Ta3SbO10 in P4mm; DFT-HSE06; calculated smallest direct gap 3.114 eV
TaWTe4, 2D sheet, biaxially strained in plane by -1.5%; DFT-PBE; work function 4.85 eV
ordered Sn0.5Ge0.5Se2 in P-3m1, under biaxial strain of -1% in the (0001) plane; r2SCAN+D3(BJ); calculated band gap 0.20 eV
CuFe2Co2Ni7 in P-4m2; DFT-r2SCAN; calculated band gap 0.00 eV
HfZrN2 in R-3m, -2.25% biaxial strain in the (0001) plane; PW91; volume 11.7 Å³ per atom
AgCuAu in I4mm, at a pressure of 16 GPa; DFT-PBEsol; density of states within about 0.2 eV of the Fermi level 0.263 states/eV per atom; mean Fermi velocity 10.66 10⁵ m/s
Ba2NbSnO6 in P4/mmm, at 5 GPa; DFT-r2SCAN (remark: doubtful); density of states within about 0.2 eV of the Fermi level 0.339 states/eV per atom
SSeI4 in Cmmm; PBE0@PBE; calculated band gap 2.13 eV